{"formula": "Ti4Ir2Co", "sg": "R-3m, no. 166", "case": "V_Ti× defect (7-fold site), 28-atom simulation cell", "xc": "HSE03", "remark": "doubtful", "total spin magnetic moment of the cell [Bohr magnetons]": 3.501}
{"formula": "Mo5WGe6Si6", "sg": "Amm2, no. 38", "xc": "r²SCAN", "mass density [g/cm³]": 8.239, "mean NN distance [Å]": 2.610, "lattice constant a [Å]": 4.615, "b-axis lattice constant [Å]": 13.85, "c-axis length [Å]": 7.994, "average bond length from W to its 10 closest atoms [Å]": 2.660}
{"formula": "Ti4RhPd", "sg": "P4/mmm, no. 123", "xc": "HSE06", "remark": "doubtful: it includes the strain energy of another functional's geometry", "E_form [eV/atom]": -0.64}
{"formula": "GaAl2As3(100) surface", "sg": "Pmn21, no. 31", "case": "d_slab = 6.0 Å", "xc": "LDA", "E_vac − E_VBM [eV]": 5.34}
{"formula": "Ru4FeGa5(110) surface", "sg": "P4/mmm, no. 123", "case": "d_slab = 6.3 Å", "xc": "GGA-PBEsol", "work function [eV]": 4.82}
{"formula": "Hf2TiInN", "sg": "P4/mmm, no. 123", "case": "Hf_Ti× defect, 30 atoms per supercell, pure elements as reference", "xc": "r²SCAN", "formation enthalpy [eV]": 0.59}
{"formula": "Y2In3Al3N8", "sg": "P-4, no. 81", "xc": "DD-PBE0", "theoretical largest spacing between adjacent energy levels near the Fermi level [eV]": 2.337, "theoretical gap between the highest occupied and lowest unoccupied levels [eV]": 2.337}
{"formula": "TiV3In2", "sg": "Amm2, no. 38", "xc": "LDA", "remark": "doubtful: it includes the strain energy of another functional's geometry", "E_form [eV/atom]": 0.01}
{"formula": "MnAgIn2Te4", "sg": "I-42m", "case": "Re substituting for Mn, 1 in 4", "xc": "GGA-PBEsol", "electronic density of states near the Fermi level (within about 0.4 eV) [states/eV per atom]": 0.372, "spin polarisation in the vicinity of the Fermi level [%]": -28.11, "total spin magnetic moment of the cell [Bohr magnetons]": 13.54, "maximum atom-resolved spin moment [Bohr magnetons]": 4.101}
{"formula": "Cu2ZnGeS2Se2", "sg": "Pmn21", "case": "I substituting for S (site 1 of 2), 12.5% I", "xc": "LDA", "theoretical gap between the highest occupied and lowest unoccupied levels [eV]": 0.000}
{"formula": "antiperovskite Co3PdN", "case": "V_Pd× defect, 40-atom simulation cell", "xc": "GGA-PBEsol", "electronic density of states near the Fermi level (within about 0.4 eV) [states/eV per atom]": 1.113, "spin polarisation in the vicinity of the Fermi level [%]": -54.67, "total spin magnetic moment of the cell [Bohr magnetons]": 38.98, "maximum atom-resolved spin moment [Bohr magnetons]": 1.501}
{"formula": "CuZnF5", "sg": "C2/c, no. 15", "case": "O_F defect (site 1 of 3), sublattice concentration 1/20", "xc": "LDA", "remark": "not the ground state; doubtful", "total spin magnetic moment of the cell [Bohr magnetons]": 0.000, "maximum atom-resolved spin moment [Bohr magnetons]": 0.000}
{"formula": "Sc2TiMnSi2(001) surface", "sg": "P-4m2, no. 115", "case": "d_slab = 14.1 Å", "xc": "r²SCAN", "remark": "doubtful", "net spin moment [μB per atom]": 0.23}
{"formula": "ordered SrMg0.8Zn0.2(101) surface", "sg": "P4/mmm, no. 123", "case": "d_slab = 15.9 Å", "xc": "BEEF-vdW", "work function [eV]": 3.00}
{"formula": "Zr4NS(110) surface", "sg": "I41md, no. 109", "case": "d_slab = 8.4 Å", "xc": "r2SCAN+SOC", "electronic density of states near the Fermi level (within about 0.2 eV) [states/eV per atom]": 0.893}
{"formula": "α-lanthanum disulfide", "xc": "r2SCANh", "theoretical VBM–CBM gap [eV]": 1.42}
{"formula": "InGa3P3As", "sg": "Cm, no. 8", "case": "Sb_P defect (site 2 of 4), sublattice concentration 1/12", "xc": "LDA", "remark": "doubtful: it includes the strain energy of another functional's geometry", "substitution energy [eV]": 0.83}
{"formula": "Nb2Tl5S4Br9", "sg": "C2/m, no. 12", "case": "In_Tl defect (6-fold site), sublattice concentration 1/10", "xc": "rev-vdW-DF2", "remark": "doubtful: it includes the strain energy of another functional's geometry", "substitution energy [eV]": 0.33}
{"formula": "dimanganese boride (Mn2B)", "sg": "Fddd, no. 70", "xc": "HSE06", "electronic density of states near the Fermi level (within about 0.4 eV) [states/eV per atom]": 0.563}
{"formula": "CeY3Rh4P4", "sg": "C2, no. 5", "xc": "PET-OMat-S (machine-learned potential)", "isotropic shear modulus μ (Hill approximation) [GPa]": 35.47, "E_VRH [GPa]": 97.92, "highest phonon frequency at q = 0 for the cell used in the calculation [cm-1]": 372.6, "mixing energy relative to YRhP and CeRhP in the I41md structure [meV per atom]": 3.189, "νH": 0.380, "longitudinal sound velocity vl (polycrystalline) [km/s]": 5.154}
{"formula": "MnAu3", "case": "(0001) film, about 9 Å thick, with Cu for the outermost Au", "xc": "r²SCAN", "work function [eV]": 4.34}
{"formula": "TlAsS2", "sg": "P-1, no. 2", "case": "2D sheet, 2-layer slab", "xc": "HSE12", "E_vac − E_CBM [eV]": 3.25}
{"formula": "ordered CdSe0.75Te0.25", "sg": "Pc, no. 7", "case": "Bi_Te defect, sublattice concentration 1/4", "xc": "r2SCAN+rVV10", "total spin magnetic moment of the cell [Bohr magnetons]": 1, "maximum atom-resolved spin moment [Bohr magnetons]": 0.295}
{"formula": "Zr2Pt3PdSi4", "sg": "P-4m2, no. 115", "case": "Si_i× defect, 40 atoms per supercell, pure elements as reference", "xc": "r2SCAN+SOC", "remark": "doubtful: it includes the strain energy of another functional's geometry", "formation enthalpy [eV]": 3.47}
{"formula": "KZnSb(11-20) surface", "sg": "P63/mmc, no. 194", "case": "d_slab = 4.5 Å", "xc": "HSE06", "surface energy σ [J m⁻²]": 0.41}
{"formula": "β-aluminium titanate", "sg": "Cmcm, no. 63", "case": "In_Al defect, sublattice concentration 1/12", "xc": "HSE06", "theoretical largest spacing between adjacent energy levels near the Fermi level [eV]": 4.855, "theoretical gap between the highest occupied and lowest unoccupied levels [eV]": 4.855}
{"formula": "Ca2Ir2In", "sg": "P4/mbm, no. 127", "xc": "r2SCAN+SOC", "remark": "doubtful: it includes the strain energy of another functional's geometry", "E_form [eV/atom]": -0.44}
{"formula": "In3Ga4As7", "sg": "P1, no. 1", "case": "Ga_In× defect (site 1 of 3), 28-atom simulation cell", "xc": "TPSSh", "theoretical largest spacing between adjacent energy levels near the Fermi level [eV]": 0.583, "theoretical gap between the highest occupied and lowest unoccupied levels [eV]": 0.583}
{"formula": "Cd3Hg4Te7", "sg": "Cm, no. 8", "xc": "r2SCAN+D4", "theoretical gap between the highest occupied and lowest unoccupied levels [eV]": 0.160}
{"formula": "YRhPtSi2", "sg": "P4/nmm", "xc": "SG4", "electronic density of states near the Fermi level (within about 0.4 eV) [states/eV per atom]": 0.373}
{"formula": "La3NOS2", "sg": "C2/m, no. 12", "xc": "HSE06", "theoretical largest spacing between adjacent energy levels near the Fermi level [eV]": 2.922, "theoretical gap between the highest occupied and lowest unoccupied levels [eV]": 2.922}
{"formula": "Nb6VPd", "sg": "I4/mmm, no. 139", "case": "Pt_Pd defect, sublattice concentration 1/4", "xc": "r²SCAN", "substitution energy [eV]": -1.09}